r2SCAN meta-GGA predicts that the 10 non-hydroxyl O atoms (those within 4 Å of the defect) at interstitial H (charge -1; as a hydroxyl; nearest metals Ga at 2.5 Å, Zn at 2.6 Å, Ga at 2.7 Å, Zn at 2.7 Å and Zn at 2.7 Å) in gallium zinc oxide (amorphous, 1 Ga per 2 Zn) (remark: not checked against measurements; a learned potential made the glass; metals trap two of the electrons, and in HSE06 such forms are almost never as stable as charge +1; without the cell's charged background, about 0.2 eV higher per unit of positive charge) has an average initial-state O 1s BE shift vs. the same atoms in the defect-free cell of -0.07 eV.

r2SCAN meta-GGA gives the 13 O atoms (those within 4 Å of the defect) at an O vacancy holding one H (charge +1; as H on metal; the missing O was bonded to 2 Ga and 1 Zn; nearest metals Ga at 1.9 Å, Zn at 2.0 Å, Ga at 2.5 Å, Ga at 2.5 Å and Zn at 3.5 Å) in amorphous Ga-Zn oxide (Ga:Zn = 2:1) (remark: not checked against measurements; a learned potential made the glass; includes a lasting rearrangement of the glass; without the cell's charged background, about 0.2 eV higher per unit of positive charge) an average initial-state O 1s BE shift vs. the same atoms in the defect-free cell of 0.32 eV.

r2SCAN meta-GGA predicts that the 11 O atoms (those within 4 Å of the defect) at an O vacancy holding one H (charge +1; as H on metal; the missing O was bonded to 4 In; nearest metals In at 2.1 Å, In at 2.1 Å, In at 2.4 Å, In at 2.5 Å and In at 3.5 Å) in amorphous In₂O₃ (remark: not checked against measurements; a learned potential made the glass; without the cell's charged background, about 0.2 eV higher per unit of positive charge) has an average initial-state O 1s BE shift vs. the same atoms in the defect-free cell of 0.17 eV.

r2SCAN meta-GGA gives the 13 O atoms (those within 4 Å of the defect) at an O vacancy holding one H (charge -1; as H on metal; the missing O was bonded to 1 Ga and 2 Zn; nearest metals Ga at 1.5 Å, Zn at 1.5 Å, Zn at 1.9 Å, Zn at 3.1 Å and Zn at 3.2 Å) in gallium zinc oxide (amorphous, 1 Ga per 5 Zn) (remark: not checked against measurements; a learned potential made the glass; it may ionize in a larger cell; metals trap two of the electrons, and in HSE06 such forms are almost never as stable as charge +1; without the cell's charged background, about 0.2 eV higher per unit of positive charge) an average initial-state O 1s BE shift vs. the same atoms in the defect-free cell of -0.09 eV.

r2SCAN meta-GGA gives the 9 O atoms (those within 4 Å of the defect) at interstitial H (charge -1; as H on metal; nearest metals Zn at 1.7 Å, In at 2.1 Å, In at 3.0 Å, Zn at 3.3 Å and In at 3.9 Å) in indium zinc oxide (amorphous, 2 In per 1 Zn) (remark: not checked against measurements; a learned potential made the glass; usually not the lowest form at this charge; without the cell's charged background, about 0.2 eV higher per unit of positive charge) an average initial-state O 1s BE shift vs. the same atoms in the defect-free cell of -0.13 eV.

PBEsol on HSE06 geometries predicts that the model's 2 O atoms bonded to two Al in the amorphous Al2O3 in a stack of amorphous Al₂O₃/amorphous InGaZn₄O₇ heterostructure (remark: atoms' shifts narrowly missed their lab check; one small model of the interface) has an average O 1s binding-energy shift in the initial-state approximation, referenced to the mean of the oxygen atoms inside the amorphous Al₂O₃ of -0.66 eV, a lowest initial-state contribution to the oxygen 1s chemical shift from the mean peak position inside the amorphous Al₂O₃ of -1.27 eV and a highest O 1s core-level BE shift excluding final-state effects, referenced to the mean line inside the amorphous Al₂O₃ of -0.06 eV.

PBEsol on HSE06 geometries gives the model's 2 O atoms bonded to two Hf, one In and one Zn in the amorphous HfO2 in a stack of amorphous HfO₂/amorphous InGa₃Zn₂O₈ heterostructure (remark: atoms' shifts narrowly missed their lab check; one small model of the interface) an average O 1s binding-energy shift in the initial-state approximation, referenced to the mean of the oxygen atoms inside the amorphous HfO₂ of 0.16 eV, a lowest initial-state contribution to the oxygen 1s chemical shift from the mean peak position inside the amorphous HfO₂ of 0.13 eV and a highest O 1s core-level BE shift excluding final-state effects, referenced to the mean line inside the amorphous HfO₂ of 0.19 eV.

r2SCAN meta-GGA gives the 11 non-hydroxyl O atoms (those within 4 Å of the defect) at interstitial H (charge +1; as a hydroxyl; nearest metals Ga at 2.4 Å, In at 2.6 Å, Ga at 2.9 Å, In at 2.9 Å and In at 3.1 Å) in indium gallium oxide (amorphous, 2 In per 1 Ga) (remark: not checked against measurements; a learned potential made the glass; without the cell's charged background, about 0.2 eV higher per unit of positive charge) an average initial-state O 1s BE shift vs. the same atoms in the defect-free cell of 0.17 eV.